Task: estimate the r2SCAN result for a (20-1)-oriented surface of bismuth oxide BiO2 (space group C2/c, no. 15) (outermost layer a half-occupied layer of Bi, subsurface 2 O).
Answer: γ_surf 0.63 J m⁻²